We ran DFT (PBE) on monoclinic ZrTiTa2Si3Ge (space group Pm) (superlattice with a 1 + 1 repeat) and found that its mean atomic volume is 16.6 A^3/atom.